First-principles data

PBEsol (partly with r2SCAN force constants) + T-matrix and Boltzmann transport gives the Sr_Zn defect in B4 ZnO (neutral charge state, defect density 1×10²⁰ cm⁻³) (remark: the same calculation in r2SCAN missed its lab check) an average rate of phonon scattering by defects at 1.5 THz from bond-stiffness changes alone of 17 ns⁻¹, an average rate of phonon scattering by defects at 2 THz from bond-stiffness changes alone of 95 ns⁻¹, an average rate of phonon scattering by defects at 3 THz from bond-stiffness changes alone of 44 ns⁻¹ and an average rate of phonon scattering by defects at 4 THz from bond-stiffness changes alone of 21 ns⁻¹.